crystal  symmetry  case  method  remark  defect formation energy [eV]
Mo4S3Se3Te2  Cm  neutral Mo vacancy (site 1 of 4), 24-atom cell, from the pure elements  r²SCAN+D3(BJ)  -  5.6
Cu4La3P4O2  I4/mmm  neutral vacancy on the P sublattice (VP) (5-fold site), supercell size: 26 atoms, reference: pure elements  MACE-MPA-0 (machine-learned potential)  -  1.3
InV3C2  P63/mmc  neutral In antisite on the vanadium site (In_V) (3-fold site), supercell size: 48 atoms, reference: pure elements  r²SCAN+SOC  -  3.6
KIBr6  P-1  neutral vacancy on the Br sublattice (VBr) (next to 1 I), supercell size: 24 atoms, reference: pure elements  r2SCAN  -  1.0
Fe7Ti  Im-3m  neutral vacancy on the Fe sublattice (VFe) (next to 6 Fe and 2 Ti), supercell of 32 atoms, under titanium-rich conditions  mBEEF  doubtful: it includes the strain energy of another functional's geometry  1.5
Ba2CuSn3  Fmmm  neutral Ba vacancy (next to 4 Cu and 8 Sn), 24-atom cell, from the pure elements  SOGGA  doubtful: it includes the strain energy of another functional's geometry  3.5
Au2K3CsSb2  Pm  neutral vacancy on the Cs sublattice (VCs), supercell size: 32 atoms, reference: pure elements  r²SCAN+rVV10  -  1.8
SnNbY  P4/nmm  neutral vacancy on the Sn sublattice (VSn), supercell size: 24 atoms, reference: pure elements  HSE06  doubtful: it includes the strain energy of another functional's geometry  4.0
Mo2Ta  P-3m1  neutral vacancy on the Ta sublattice (VTa), supercell of 36 atoms, under molybdenum-rich conditions  r2SCAN  -  4.2
Mo2NiAl9  P1  neutral Al-on-Mo antisite (next to 9 Al and 3 Ni), 36-atom cell, from the pure elements  r²SCAN+rVV10  -  -0.2
AlZnPd4Zr2  P-3m1  neutral Zr antisite on the Al site (ZrAl), supercell size: 72 atoms, reference: pure elements  PBEsol  doubtful  1.3
ZnPd4Ti4  I4/mmm  neutral vacancy on the Ti sublattice (VTi), supercell size: 27 atoms, reference: pure elements  PBEsol  -  2.1
Mg3Ca4H14  P31m  neutral vacancy on the Ca sublattice (VCa) (site 2 of 2), supercell size: 63 atoms, reference: pure elements  LDA  doubtful: it includes the strain energy of another functional's geometry  6.5
V12RuGe3  Pmmm  neutral Ge-on-V antisite (site 1 of 5), 32-atom cell, from the pure elements  SevenNet-0 (machine-learned potential)  -  0.2
Au2Nb  I4/mmm  neutral Nb antisite on the Au site (NbAu), supercell of 27 atoms, under niobium-rich conditions  PBEsol+SOC  -  -0.2
SbSe  C2/m  neutral Se self-interstitial (Se_i), supercell of 36 atoms, under antimony-rich conditions  rev-vdW-DF2  -  0.9
CuKS  P63/mmc  neutral vacancy on the S sublattice (VS), supercell size: 24 atoms, reference: pure elements  r²SCAN+D3(BJ)  -  4.1
SnGa4In3Ba2  P-4m2  neutral In antisite on the Ga site (InGa) (site 3 of 3), supercell size: 30 atoms, reference: pure elements  HSE06  doubtful: it includes the strain energy of another functional's geometry  0.1
ZrHf4SSe9  P3m1  neutral Zr antisite on the Hf site (ZrHf) (site 4 of 4), supercell size: 45 atoms, reference: pure elements  rev-vdW-DF2  doubtful: it includes the strain energy of another functional's geometry  -0.1
Au6Cu  P4/mmm  neutral Au vacancy (8-fold site), 28-atom cell, Cu-rich  r²SCAN+SOC  doubtful: it includes the strain energy of another functional's geometry  1.1
Al5GaFe10  C2  neutral Fe antisite on the Al site (FeAl) (next to 10 Fe), supercell size: 32 atoms, reference: pure elements  r²SCAN+rVV10  doubtful: it includes the strain energy of another functional's geometry  0.6
AlGaSc2N4  C2/m  neutral vacancy on the Ga sublattice (VGa), supercell size: 32 atoms, reference: pure elements  r2SCAN  -  6.1
SnCdK2  Cmcm  neutral vacancy on the Cd sublattice (VCd), supercell size: 32 atoms, reference: pure elements  r2SCAN  -  1.4
GaPt6Hf  P4/mmm  neutral vacancy on the Pt sublattice (VPt) (next to 4 Ga and 8 Pt), supercell size: 32 atoms, reference: pure elements  PBEsol  -  1.5